Calculated properties

HSE06 predicts that Mg5BeS3Te3 in Cm has a median energy of the optical transitions of 6.489 eV. PBEsol predicts that F_B in AlB₂ in P6/mmm, hexagonal (substitution level 1/36) has a density of states within about 0.4 eV of the Fermi level of 0.128 states/eV per atom. r2SCAN gives Sb_Ir in CuIrCa₂N in P4/mmm, tetragonal (substitution level 1/6) a density of states within about 0.4 eV of the Fermi level of 0.316 states/eV per atom. PBEsol gives YLaO₂ in R-3m, rhombohedral a bulk modulus of 102 GPa. mBEEF gives GaFe₇N₂ in Fm-3m, cubic a density of states within about 0.4 eV of the Fermi level of 0.645 states/eV per atom, a spin polarisation near the Fermi level of -60.85 % and a largest spin moment on one atom of 3.125 μB. PBEsol gives Fe₂Sm₂O₃Se₂ in I4/mmm, tetragonal a density of states within about 0.2 eV of the Fermi level of 2.054 states/eV per atom, a spin polarisation near the Fermi level of 68.65 % and a largest spin moment on one atom of 5.080 μB. PBEsol gives O_F (site 4 of 5) in VZr₂NaF₁₁ in C2/m, monoclinic (substitution level 1/22) a net spin moment of the cell of 5 μB and a largest spin moment on one atom of 2.004 μB. HSE06 gives ordered PbSe₀.₈Te₀.₂ in I4/mmm, tetragonal a volume of 30.5 Å³ per atom.